First-principles data

Crystal	Symmetry	Method	Remark	Mixing energy relative to Y2AlN3 and Y2GaN3 in the Immm structure [meV per atom]
monoclinic Y4AlGaN6	C2/m	HSE06	doubtful: it includes the strain energy of another functional's geometry	-5.726